Calculated properties

compound; space group; case; theory; remark; result; experimental value
Sn2TeSe6; C2/m, no. 12; -; r2SCAN+rVV10; -; calculated lowest direct energy gap with spin–orbit effects 1.02 eV; -
gallium(III) nitride (GaN); -; F_{i}–C_{Ga}; DFT (r2SCAN); "C_Ga–F_i(+2) can rearrange into a lower defect; C_Ga–F_i can rearrange into a lower defect; F_i can rearrange into a lower defect"; E_b for C_{Ga}• + F_{i}• ⇌ (C_{Ga}–F_{i})•• (positive if bound) 1.13 eV; -
HgCd3Te4; P-4m2, no. 115; Li_{Cd} defect, site 1d at 0 0 0.5, in the growth that favours it most; r2SCAN+rVV10 with HSE06 band edges; -; formation energy for E_F in the middle of the band gap 0.23 eV; -
6H-zinc(II) selenide; -; (11-20) surface plane, terminated by ZnSe over ZnSe, from the bulk band edges; hybrid DFT (HSE06); -; EA 3.86 eV; ZnSe (F-43m): electron affinity 4.09 eV (300 K)